DFT results

α-Ti$_3$AlC$_2$ (0001)/PbFCl-type NdOCl (001) by r²SCAN+rVV10 (remark: this method failed a lab check: work of separation) -> work of separation 1.25 J/m²
C2/c Ta2O5(100) on R-3 CaSnO3(0001) by r²SCAN+rVV10 -> work of separation 0.80 J/m², shortest distance across 2.25 Å, interface dipole 2.83 eV
monoclinic LaTaO$_4$ (100)/cubic KTaO$_3$ (110) by r²SCAN+rVV10 -> work of separation 1.15 J/m², shortest distance across 2.45 Å, interface dipole 0.85 eV
Os (0001) bonded to La-terminated La$_2$SiO$_5$ (010) (X1 oxyorthosilicate structure) by r²SCAN+rVV10 (remark: this method failed a lab check: a work of adhesion's change between two substrates) -> work of separation 1.11 J/m², work of adhesion (at most twice the metal's surface energy) 1.11 J/m², contact angle 134 degrees